Computed values

At the transition-state theory on r²SCAN+rVV10 level, the etch step (*Si)2(*SiCl)SiCl → the surface without it + SiCl2(g) (SiCl2 leaving, with its neighbour's Cl) on (2×1)-reconstructed Si(100) carrying one Cl on every dimer atom (lateral cell area of 1.18 nm²) (remark: this method missed its lab check on barriers; for the first to leave a perfect terrace; the products lie above the transition state) shows a log10[k(25 °C)/s⁻¹] for crossing the barrier of -70.5, a log10[k(250 °C)/s⁻¹] for crossing the barrier of -33.8 and a log10[k(600 °C)/s⁻¹] for crossing the barrier of -14.3.